First-principles data

Q: What does DFT (r2SCAN) give for Mn2Fe3Al4 (C2/m, no. 12)?
A: The density is 5.52 g/cm³, the energy above competing phases is 104 meV/atom, the cohesive energy is 4.04 eV/atom and the states at Fermi level is 0.49 per eV per atom.

Task: estimate the DFT (r2SCAN) result for the (112) surface of ScAu2 (I4/mmm).
Answer: surface energy 1.38 J/m2

Task: estimate the DFT (r2SCAN) result for Nd3Ni2Al5 (Immm).
Answer: volume 21.5 Å³/atom

Task: estimate the DFT (r2SCAN) result for Au2RhIn (P4/mmm).
Answer: shear modulus 27 GPa and Young's modulus 75.3 GPa

Q: What does DFT (r2SCAN) give for Hf4Ni3As8 (P-4m2, no. 115)?
A: The density is 9.86 g/cm³, the energy above competing phases is 36 meV/atom, the cohesive energy is 4.88 eV/atom and the states at Fermi level is 0.26 per eV per atom.

Q: What does diffusion Monte Carlo on cohesion (with LDA's fixed nodes) give for NaAl(PO4)F (C2/c, no. 15)?
A: The cohesive energy by diffusion Monte Carlo is 5.50 eV per atom.

Q: What does r2SCAN+U give for 2H-barium nickel trioxide (P63/mmc, no. 194)?
A: The bulk modulus is 99 GPa.

Q: What does r2SCAN+rVV10 give for C4H6O2S2 (P-1, no. 2)?
A: The energy of formation is -0.37 eV/atom.